Simulation summary

Formula & Space group & Case & Theory & Density of electronic states g(E) within roughly 0.2 eV on either side of the Fermi level [states/eV per atom] & E(ε) − E(0) [meV/atom] & Average in-plane normal stress (+ tensile, − compressive) [GPa] \\
\hline
Hf4TiC5 & Immm & +0.8% biaxial strain in the (100) plane & PBEsol & 0.146 & 2.420 & 4.432 \\